Calculations on TaZn$_{2}$ [#194] (relaxed using the r2SCAN functional) with LAK yield a Sharvin conductance per unit area through the (0001) plane of 0.331 ×10¹⁵ S/m², a Sharvin conductance per unit area through the (10-10) plane of 0.260 ×10¹⁵ S/m², a Sharvin conductance per unit area through the (11-20) plane of 0.254 ×10¹⁵ S/m² and a Sharvin conductance per unit area through the (10-11) plane of 0.279 ×10¹⁵ S/m². Calculations on LuCoGe2 [Cmcm] (r2SCAN structure, axes a < c < b) with r2SCAN + spin-orbit coupling yield a Sharvin conductance per unit area through the (001) plane of 0.718 ×10¹⁵ S/m², a Sharvin conductance per unit area through the (100) plane of 0.607 ×10¹⁵ S/m², a Sharvin conductance per unit area through the (010) plane of 0.297 ×10¹⁵ S/m², a Sharvin conductance per unit area through the (110) plane of 0.597 ×10¹⁵ S/m², a Sharvin conductance per unit area through the (101) plane of 0.678 ×10¹⁵ S/m² and a Sharvin conductance per unit area through the (011) plane of 0.702 ×10¹⁵ S/m². With PBEsol, we obtain for Na$_{2}$Tl [#20] (relaxed using the r2SCAN functional, a the shortest axis and b the longest) a Sharvin conductance per unit area through the (001) plane of 0.0650 ×10¹⁵ S/m², a Sharvin conductance per unit area through the (100) plane of 0.0690 ×10¹⁵ S/m², a Sharvin conductance per unit area through the (010) plane of 0.0637 ×10¹⁵ S/m², a Sharvin conductance per unit area through the (110) plane of 0.0680 ×10¹⁵ S/m², a Sharvin conductance per unit area through the (101) plane of 0.0676 ×10¹⁵ S/m² and a Sharvin conductance per unit area through the (011) plane of 0.0658 ×10¹⁵ S/m². With r2SCAN, we obtain for LuPtSn [#189] (relaxed using the r2SCAN functional) a Sharvin conductance per unit area through the (0001) plane of 0.406 ×10¹⁵ S/m², a Sharvin conductance per unit area through the (10-10) plane of 0.190 ×10¹⁵ S/m², a Sharvin conductance per unit area through the (11-20) plane of 0.183 ×10¹⁵ S/m² and a Sharvin conductance per unit area through the (10-11) plane of 0.377 ×10¹⁵ S/m².